bare Ru(0001), reaction [C3H7O]* + HfCl4 → Cl* + [C3H7O]HfCl3 at a full inhibitor layer of isopropanol (bound by iPrOH → C3H7O* + ½ H2; 3.8 per nm²), 1.57 nm² cell
functional: r2SCAN+rVV10
remark: not checked against measurements; the separated products may be too high
reaction energy (from the separated reactants to the separated products): -0.37 eV

bare Mo(110), reaction Al(iBu)3 → Al(iBu)2* + iBu* (Al(iBu)3 = triisobutylaluminium), 1.54 nm² cell
functional: RPBE//r2SCAN+rVV10
remark: not checked against measurements
reaction energy (from the separated reactants to the adsorbed products): -0.76 eV